At the HSE06 hybrid DFT level, CsNa2BP2 [I4/mmm] shows a calculated band-gap energy of 2.68 eV.